First-principles data

Formula	Case	Theory	Remark	Result
methylated a-SiO₂ slab modeling SiOCH, bearing 2.8 Si-CH₃ groups and 1.4 OH groups per nm²	reaction O-H* + PCl3 → O-PCl2* + HCl, 1.45 nm² supercell, gas pressure 10 Pa	transition-state theory on optB88-vdW//r²SCAN+rVV10	not checked against measurements; one patch of a glass that a learned potential made; the slab may have a lower form	Arrhenius-form activation energy for release of the gaseous product from the surface at 250 °C 0.27 eV; base-10 logarithm of the product desorption rate constant in s⁻¹ at 250 °C 11.4
pristine amorphous HfO₂	reaction [C6H5N]H* + MoCl5 → [C6H5N]MoCl4* + HCl at a full inhibitor layer of aniline (bound by aniline → C6H6N* + H*; 1.7 per nm²), less one molecule per cell,, 1.19 nm² supercell, gas pressure 10 Pa	transition-state theory on HSE06-D3(BJ)//r²SCAN+rVV10	not checked against measurements; an upper limit; one patch of a glass that a learned potential made; other bonds change too; the reference layer relaxed to a lower form; with estimated vibrations	Arrhenius-form activation energy for release of the gaseous product from the surface at 400 °C 0.90 eV; base-10 logarithm of the product desorption rate constant in s⁻¹ at 400 °C 7.7